Mg1 Pd1 Te1 (F-43m); r2SCAN meta-GGA; density 6.67 g/cm^3; energy relative to competing phases 38 meV atom⁻¹; cohesive energy Ec 3.44 eV/atom; DOS(EF) 0.03 per eV per atom